[HSE12+SOC] Hf4AgHgN2 in P-3m1, 2 + 2 superlattice: computed band gap = 0.00 eV
[DFT (r2SCAN)] Mo₂B₃ in Cmcm, orthorhombic: volume = 9.4 Å³ per atom
[rVV10] Te₂As₂S, isolated sheet: ionization potential = 5.16 eV
[DFT (r2SCAN)] zinc-blende CdSe in F-43m: bulk modulus = 52 GPa [measured: CdSe (P63mc): bulk modulus = 53 GPa]